Computed values

crystal; symmetry; method; electric field gradient Vzz at Pd [×10²¹ V/m²]; asymmetry parameter η of the Pd EFG tensor; magnitude of e²qQ/h at the Pd site [MHz]; max. NQR freq. (Pd) [MHz]; electric field gradient Vzz at Cu [×10²¹ V/m²]; asymmetry parameter η of the Cu EFG tensor
tetragonal CuInPdPt; I-4m2; r²SCAN; 6.36; 0.00; 101; 30.4; -2.11; 0.00